First-principles data

formula; case; method; remark; Arrhenius activation energy of molecular desorption (250 °C) [eV]; log10 of the rate constant of molecular desorption in s⁻¹ (150 °C); log10 of the rate constant of molecular desorption in s⁻¹ (250 °C); log10 of the rate constant of molecular desorption in s⁻¹ (350 °C)
amorphous HfO2 with 6.7 OH per nm²; "methoxo(methyl)bis(methylcyclopentadienyl)hafnium adsorbed on a full inhibitor layer of ethanol (bound by EtOH + OH* → C2H5O* + H2O; 5.9 per nm²), 1.19 nm² cell"; transition-state theory on optB88-vdW//r2SCAN+rVV10; "not checked against measurements; one patch of a glass that a learned potential made; with estimated vibrations"; 1.02; 6.5; 8.9; 10.5
W(110), with half a layer of O in threefold hollows (2×1); "bis(ethylcyclopentadienyl)ruthenium adsorbed on a full inhibitor layer of aniline (bound by aniline → C6H6N* + ½ H2; 3.5 per nm²), less one molecule per cell,, 1.70 nm² cell"; transition-state theory on rev-vdW-DF2//r2SCAN+rVV10; "not checked against measurements; with estimated vibrations"; 0.87; 7.9; 9.9; 11.2